Within r2SCAN+rVV10, bis(ethylcyclopentadienyl)ruthenium adsorbed on a full inhibitor layer of acetylacetone (enol) (bound by Hacac → C5H7O2* + ½ H2; 2.7 per nm²) on pristine Co(0001) (supercell area of 1.47 nm²) (remark: not checked against measurements) is found to have an adsorption energy for molecular (undissociated) adsorption, negative if favorable of -0.78 eV.

(2,4-dimethylpentadienyl)(ethylcyclopentadienyl)ruthenium adsorbed on amorphous TiO2 with 4.1 OH/nm² (supercell area of 1.46 nm²) was studied in HSE06-D3(BJ)//r2SCAN+rVV10 (remark: not checked against measurements; one patch of a glass that a learned potential made), where its adsorption energy for molecular (undissociated) adsorption, negative if favorable equals -1.70 eV.